titanium nickel silicide (TiNiSi) (space group P-62m), (10-10) slab, 5.2 Å film by HISS (remark: doubtful: it includes the strain energy of another functional's geometry) -> surface energy σ 2.95 J/m2
magnesium silver indium selenide (Mg2AgInSe4) (space group Cm), (010) slab, 4.3 Å film by hybrid DFT (HSE06) -> theoretical VBM–CBM gap 2.83 eV
Cl1 H1 Y1 Zr1(11-20) slab (space group R3m), 7.0 Å film by optB88-vdW (remark: doubtful: it includes the strain energy of another functional's geometry) -> surface energy σ 0.80 J/m2
barium bismuth arsenide (BaBi2As) (space group C2/m) by PBEsol+D3 -> near-Fermi-level density of states (DOS, window half-width ≈ 0.4 eV) 0.299 states/eV per atom
double perovskite Ca2OsInO6 by MS-B86bl (remark: not the ground state) -> largest atomic spin magnetic moment 2.079 μB
2H-barium nickelate (space group P6_3/mmc), substitutional Ca impurity at the Ni site, 1 in 6 by hybrid DFT (HSE06) -> theoretical largest gap near EF 2.356 eV, theoretical HOMO-LUMO gap 0.547 eV, net spin magnetization integrated over the cell 2 μB, largest atomic spin magnetic moment 0.244 μB
Ta-Nb-Ru compound Ta3NbRu4 (space group P4/mmm), substitutional Pt impurity at the Ru site (site 4 of 4), 12.5% Pt by HISS -> near-Fermi-level density of states (DOS, window half-width ≈ 0.4 eV) 0.521 states/eV per atom
Ti-Mo-Al compound Ti3MoAl2 (space group P-3m1), (10-10) slab, 11.6 Å film by DFT (LDA) -> E_vac − EF 4.03 eV